Simulation summary

B1 scandium nitride(001), film thickness 8.9 Å by r2SCAN -> electron affinity (EA) 3.20 eV
Ba3In2O6 (space group I4/mmm), (101) surface, 8.2 Å film by PBE -> ionisation energy 4.21 eV
ordered Al0.25In0.75P (space group P-43m) by PBEsol -> polycrystalline longitudinal sound velocity 5.261 km s⁻¹, polycrystalline transverse sound velocity 2.865 km s⁻¹, Debye temperature from elastic constants 329.8 K
C15 ScNi2, Sc-site Ti, site fraction 1/8 by PBE -> average DOS within approximately ±0.4 eV of the Fermi level 0.911 states/eV per atom
B20 nickel monosilicide(001) (space group P213), film thickness 4.5 Å by SevenNet-0 (machine-learned potential) -> surface energy 0.74 J/m^2
ordered TiGe0.5Si1.5(100) (space group C2), film thickness 8.4 Å by BLYP -> calculated bandgap 0.00 eV
KP2 (space group Fd-3m) by r2SCAN+rVV10 (remark: doubtful: it includes the strain energy of another functional's geometry) -> E_f 0.08 eV atom⁻¹
B2AsSb (space group R3m), neutral B vacancy (next to 3 As and 1 Sb), simulation box of 28 atoms by PBE -> mean outward NN displacement Δr around the defect -0.006 Å, greatest distance moved by any host atom 0.206 Å